K₂Au₂ZrTe₄ [C222, No. 21] (C222-ordered, unlike-pair fraction 100%) was studied in DFT-r2SCAN, where its theoretical bandgap equals 1.31 eV.
scheelite HfGeO₄ was studied in DFT-HSE06, where its theoretical bandgap equals 6.18 eV.
Within r2SCAN-L, Cu₃Mg [Pm3̄m, No. 221] (constrained to the Cu₃Ag lattice) is found to have a theoretical bandgap of 0.00 eV.
HfSeBr₂ [R3m, No. 160] was studied in RS-DDH, where its theoretical bandgap equals 3.49 eV.
WGaP [C2, No. 5] (ε_biax = +4.5% in the (001) plane) was studied in MS2, where its theoretical bandgap equals 0.00 eV.
As measured, Cu3SbS4 (famatinite, I-42m) has a band gap of 0.74 eV (298 K). Within DFT-HSE06, Cu₃SbS₄ [P4̄3m, No. 215] (chemically ordered, P4̄2m) (remark: doubtful: a label or description may not fit the structure that was computed) is found to have a theoretical bandgap of 0.00 eV.
TaVP₂O₁₀ [P4mm, No. 99] (at 2 gigapascals) was studied in TPSS, where its theoretical bandgap equals 1.53 eV.
Within DFT-r2SCAN, Rb2AgRuF6 [Fm-3m] (on the lattice of Rb2KRuF6) is found to have a theoretical bandgap of 0.00 eV.
GeSi₁₃ [Cm, No. 8] (-0.8% axial strain in the [010] direction) was studied in DFT-r2SCAN, where its theoretical bandgap equals 0.68 eV.
Hf₂TiSe₃Te₃ [P3m1, No. 156] was studied in HSE06+D3(BJ), where its theoretical bandgap equals 0.00 eV.
Within DFT-PBEsol, YNaSn₂S₄ [P2/m, No. 10] is found to have a theoretical bandgap of 0.66 eV.
Within DFT-HSE06, Ag₂Ga₂Se₃S [Fmm2, No. 42] is found to have a theoretical bandgap of 1.08 eV.